First-principles data

compound  case  functional  remark  ΔE_a,app (covered − clean), with gas-phase reference states [eV]
the reaction SiH3Cl* → SiH2Cl* + H* on Si-terminated MnP-type RhSi(011) (axes b < a < c) precovered with 8.8 Cl per nm²  1.58 nm² cell  rev-vdW-DF2  this method missed its lab check on clean surfaces' barriers; it binds differently on the clean surface  0.72